Task: estimate the DFT-PBEsol result for Nb1 O6 Pb2 Ti1 (No. 123) (remark: doubtful).
Answer: largest local magnetic moment (spin contribution) 0.097 μB